Relaxed structures from a DFT study of F on O's site next to N on O's site in HfZrO4 (Pc); polar orthorhombic phase, Hf and Zr in alternate (001) planes, on the O site with 1 Hf and 2 Zr at a mean 2.11 Å and the O site with 2 Hf and 1 Zr at a mean 2.11 Å

They can include metastable forms, forms that only their symmetry keeps from distorting, and reference structures, such as a clean host or a free molecule. Many lattices were held, and may come from another functional. Learned potentials proposed many of the starting structures, and made any amorphous part.

A supercell with the defect (1 F, 24 Hf, 1 N, 94 O and 24 Zr atoms, charge +1, net moment 1 μB), relaxed in HSE06:
144
Lattice="-5.2731 -10.1022 5.0861 -5.25 5.0511 -10.1482 5.2808 -5.0511 -10.1641" pbc="T T T"
Zr -0.128 -1.187 -17.75
O -1.367 -4.836 -16.49
O -1.384 0.192 -16.486
O -0.695 -2.184 -15.948
Hf -2.415 -6.163 -15.208
Hf 0.206 -3.871 -15.228
Hf -2.429 -1.172 -15.222
O -3.812 -0.184 -13.967
O -1.177 0.181 -13.967
O -3.849 -5.253 -13.928
O -1.182 -4.859 -13.947
F -4.602 -7.925 -13.351
O -1.957 -7.238 -13.416
O -4.549 -2.876 -13.419
O 0.728 -2.865 -13.433
O -1.915 -2.176 -13.421
Zr -0.147 -6.24 -12.675
Zr -2.776 -3.851 -12.663
Zr 2.478 -3.871 -12.701
Zr -0.138 -1.182 -12.689
Zr -2.772 1.178 -12.683
Zr -2.683 -8.956 -12.642
Zr -5.47 -6.106 -12.627
O -4.017 -10.273 -11.417
O -1.385 -9.931 -11.396
O -4.05 -5.206 -11.378
O 1.226 -5.234 -11.416
O -1.411 -4.878 -11.4
O 3.86 -4.887 -11.431
O -4.028 -0.181 -11.409
O -1.389 0.185 -11.412
O -3.353 -7.892 -10.904
O -0.721 -7.265 -10.88
O -5.978 -7.241 -10.884
O 1.939 -2.862 -10.877
O -3.338 -2.843 -10.862
O -5.974 -2.194 -10.872
O -0.705 -2.199 -10.879
O -3.335 2.188 -10.865
Hf -2.438 -11.296 -10.128
Hf -5.069 -8.919 -10.142
Hf 0.202 -8.926 -10.136
Hf -2.446 -6.229 -10.135
Hf 2.815 -6.245 -10.147
Hf 0.193 -3.873 -10.146
Hf -5.066 -3.842 -10.107
Hf -2.434 -1.167 -10.143
Hf -5.07 1.179 -10.146
O -3.817 -10.272 -8.89
O -1.18 -9.929 -8.882
O -3.807 -5.22 -8.869
O 1.453 -5.228 -8.892
O -6.442 -4.888 -8.886
O -1.176 -4.874 -8.884
O 4.087 -4.871 -8.887
O -3.821 -0.173 -8.883
O -6.452 0.184 -8.879
O -1.187 0.187 -8.891
O -4.545 -7.911 -8.355
O -1.914 -7.238 -8.353
O 3.348 -7.226 -8.351
O 0.73 -2.865 -8.357
O -7.166 -2.192 -8.367
O -1.913 -2.178 -8.351
O -4.543 2.204 -8.357
O -1.915 -12.285 -8.338
O 0.721 -7.922 -8.347
O -7.187 -7.234 -8.341
O -4.546 -2.861 -8.328
Zr -0.138 -11.29 -7.607
Zr -2.771 -8.922 -7.601
Zr 2.492 -8.914 -7.615
Zr -5.409 -6.238 -7.595
Zr -0.145 -6.235 -7.608
Zr -8.046 -3.873 -7.638
Zr -2.772 -3.861 -7.595
Zr 2.487 -3.863 -7.613
Zr -5.416 -1.175 -7.595
Zr -0.145 -1.183 -7.613
Zr -2.777 1.186 -7.61
O -4.031 -10.287 -6.336
O 1.246 -10.293 -6.322
O -1.394 -9.939 -6.325
O -9.313 -5.295 -6.347
O -4.047 -5.227 -6.322
O 1.233 -5.234 -6.34
O -1.405 -4.875 -6.331
O -6.696 -4.844 -6.309
O -4.032 -0.176 -6.33
O -1.404 0.184 -6.338
O -0.681 -12.324 -5.787
O -3.352 -7.906 -5.799
O 1.92 -7.911 -5.791
O -0.72 -7.254 -5.799
O -5.988 -7.239 -5.787
O -3.355 -2.853 -5.787
O 1.914 -2.856 -5.807
N -8.654 -2.849 -5.759
O -5.988 -2.176 -5.769
O -0.72 -2.199 -5.799
O -3.352 2.196 -5.792
Hf 0.132 -14.085 -5.164
Hf -2.443 -11.288 -5.066
Hf -5.081 -8.932 -5.08
Hf 0.189 -8.915 -5.073
Hf -7.716 -6.231 -5.057
Hf -2.453 -6.225 -5.068
Hf -5.085 -3.863 -5.062
Hf 0.181 -3.882 -5.08
Hf -2.453 -1.173 -5.076
O -3.83 -10.286 -3.819
O -1.223 -9.883 -3.804
O -3.827 -5.23 -3.804
O -9.086 -5.141 -3.812
O -6.442 -4.877 -3.786
O -1.195 -4.87 -3.815
O -3.838 -0.182 -3.81
O -1.205 0.177 -3.816
O -1.887 -12.274 -3.27
O -4.568 -7.926 -3.277
O -7.203 -7.211 -3.25
O -1.937 -7.217 -3.266
O -4.576 -2.873 -3.255
O 0.706 -2.885 -3.282
O -1.94 -2.185 -3.277
Zr -0.167 -1.218 -2.562
Zr -2.815 -8.896 -2.536
Zr -5.404 -6.248 -2.519
Zr -0.156 -6.231 -2.534
Zr -2.79 -3.873 -2.53
O -4.047 -10.28 -1.262
O -1.422 -9.911 -1.258
O -1.412 -4.867 -1.258
O -4.046 -5.23 -1.244
O -3.367 -7.901 -0.719
O -5.991 -7.252 -0.706
O -3.36 -2.857 -0.71
O -0.73 -2.201 -0.723
Hf -2.463 -11.294 0.018
Hf -5.096 -8.936 0.007
Hf -2.45 -6.226 0.006
O -3.849 -10.293 1.251
O -3.83 -5.236 1.281
O -4.567 -7.932 1.82
